Q: What does LDA (VWN) give for Ge2Mg [#166]?
A: The calculated Eg is 0.00 eV.